Computed values

When a sheet of TaSnS4 (C2/m) (1 layer) is calculated with LDA (remark: doubtful: it includes the strain energy of another functional's geometry), the energy of formation is -0.72 eV/atom.
When SrMg3C8 (Cm) is calculated with r2SCAN, the volume is 13.9 Å³/atom.
When the point defect W_Hf in HfCoSi (hafnium cobalt silicide) (Pnma) (W doping level: 25%) is calculated with HSE06, the density of states within about 0.4 eV of the Fermi level is 0.359 states/eV per atom.
We ran MS-PBEl on Ag2Cu4AsPS8 (Pm) and found that its hole mass (harmonic mean over directions) is 0.827 m_e.
When the neutral point defect V_In (site 3 of 3) in In₄GaAl₃P₈ (indium gallium aluminum phosphide) (Cm) (supercell of 32 atoms) is calculated with BEEF-vdW (remark: doubtful: the moment doesn't fit the electron count, so bands are partly filled on this k-mesh), the net spin moment of the cell is 0.701 μB and the largest spin moment on one atom is 0.057 μB.
When the (100) surface of Ca-Cd-Bi compound Ca₂CdBi₂ (Cmc2₁) (film 7.1 angstroms in thickness) is calculated with r2SCAN, the computed band gap is 0.49 eV.
We ran r2SCAN on In₂Al₂P₃Sb (R3m) and found that its density of states within about 0.4 eV of the Fermi level is 0.065 states/eV per atom.
We ran HSE06 on SrMnSi (strontium manganese silicide) (P4/nmm) and found that its density of states within about 0.2 eV of the Fermi level is 0.422 states/eV per atom, its spin polarisation near the Fermi level is -4.12 % and its largest spin moment on one atom is 3.510 μB.
When HgZn₃S₃Se (R3m) is calculated with rev-vdW-DF2, the hole mass (harmonic mean over directions) is 0.251 m_e.
We ran r2SCAN on the neutral point defect Mn_V in K₂BaMnV₂O₈ (P-3m1) (supercell of 28 atoms) and found that its computed widest gap near the Fermi level is 1.309 eV and its computed gap between filled and empty levels is 1.309 eV.
We ran PBEsol on a (100)-cut slab of Pd-Ag-Sn compound Pd₄AgSn (film thickness ~8 Å, plane indexed on the ordered lattice, Ni replacing the outermost Pd atoms) and found that its mean distance to the nearest neighbour is 2.530 Å, its height between the outermost atoms is 6.353 Å and its distance from a replaced site to the nearest atom of the rest of the film is 2.475 Å.
When the Ta-Pt-Ni compound TaPt₂Ni (Pmmn) is calculated with HSEsol+SOC, the computed band gap is 0.00 eV.